First-principles data

Q: What does MACE-MPA-0 (machine-learned potential) give for Sn4C3Ge (P3m1, No. 156) (remark: doubtful: it includes the strain energy of another functional's geometry)?
A: The formation energy is 0.69 eV atom⁻¹.

Q: What does PET-OMAD-S (machine-learned potential) give for Sn2Cs2Cl5Br (Cmmm, No. 65)?
A: The formation energy is -1.46 eV atom⁻¹.

Q: What does MACE-MPA-0 (machine-learned potential) give for CSi11 (Cm)?
A: The formation energy is 0.14 eV atom⁻¹.

Q: What does DFT (PBE) give for Mn24Co4Al (I-43m)?
A: The formation energy is -0.01 eV atom⁻¹.

Q: What does DFT-LDA give for AlIn5P4As2 (Cm, No. 8) (remark: doubtful: it includes the strain energy of another functional's geometry)?
A: The formation energy is -0.27 eV atom⁻¹.

Task: estimate the DFT (PBE) result for lithium iron arsenide (LiFeAs) (P4/nmm, No. 129).
Answer: formation energy -0.42 eV atom⁻¹

Task: estimate the DFT-LDA result for SbFeO3 (R3c, No. 161) (remark: not the ground state; doubtful: it includes the strain energy of another functional's geometry).
Answer: formation energy -1.35 eV atom⁻¹

Task: estimate the DFT (PBE) result for WTi (Pmmn, No. 59) (remark: doubtful: it includes the strain energy of another functional's geometry).
Answer: formation energy 0.24 eV atom⁻¹

Task: estimate the DFT (PBEsol) result for Al3Ta2Sc2 (P6/mmm, No. 191).
Answer: formation energy -0.33 eV atom⁻¹

Q: What does rSCAN give for ordered InSb0.25As0.75 (P-43m, No. 215)?
A: The formation energy is -0.33 eV atom⁻¹.

Task: estimate the DFT (PBE) result for In2NP (P-4m2).
Answer: formation energy 0.08 eV atom⁻¹

Task: estimate the rSCAN result for hexagonal rhenium diboride (P6_3/mmc, No. 194).
Answer: formation energy -0.46 eV atom⁻¹